Simulation summary

O vacancy in the vicinity of the a-SiO<sub>2</sub>/a-La<sub>2</sub>O<sub>3</sub> interface, 1.6 angstroms inside the SiO<sub>2</sub> (amorphous) from interface 1 by hybrid DFT (HSE06) (remark: one site in one model; a metastable level; the defect moves or rebonds away from this site; a nearby site is lower; a lower state of another sort isn't counted; this method missed its lab check) -> (+2/+1) charge transition level above the a-La<sub>2</sub>O<sub>3</sub> VBM 4.34 eV